With r2SCAN+SOC, we obtain for a (110)-oriented surface of InZnAuSc [No. 216] (11.7-Å-thick slab) a DOS near EF (about ±0.2 eV) of 0.394 states/eV per atom.